- Eu2SiO3Cl2 in I4/m: r2SCAN+U site-averaged Eu spin moment (incl. induced contributions) 6.99 Bohr magnetons